Crystal & System & Theory & Remark & Activation barrier [eV] & Reverse barrier (from the adsorbed products) [eV] \\
\hline
amorphous SiO$_{2}$ surface bearing 4.1 OH groups per nm² & reaction O-H* + O-SiCl3* → (O)2SiCl2* + HCl (later ligand exchange; following O-H* + SiCl4 → O-SiCl3* + HCl; the grafted Si is bonded to one O of the surface), slab model with a 1.45 nm² lateral cell & r2SCAN+rVV10 & this method missed its lab check on barriers; one patch of a glass that a learned potential made & 1.13 & 1.01 \\